First-principles data

## Al1 Mg1 Zr2 (P4/mmm, No. 123)
BEEF-vdW results
lowest zone-center optical phonon frequency (negative if imaginary): 110.8 1/cm